Simulation summary

Crystal, Case, Functional, net atomic charge of the silicon centre from intrinsic atomic orbitals [e], IAO charge on the leaving Si [e]
the third intermediate in the aqueous cleavage of the Si-Si bond of SiH2-SiH2 in the ring SiH2(SiH2)5 (a cluster model of amorphous silicon) by F⁻, "3 further explicit waters, etchant at 1 mol/L, associative path; at this point: with the bond broken and a new group on the center", ωB97M-V/SMD//B3LYP-D4, 0.91, -0.35